Simulation summary

When GeNbScSiTe$_8$ (Cm) is calculated with PBEsol, the mixing energy relative to ScGe$_2$NbTe$_8$ and ScSi$_2$NbTe$_8$ in the Cm structure is 7.235 meV/atom.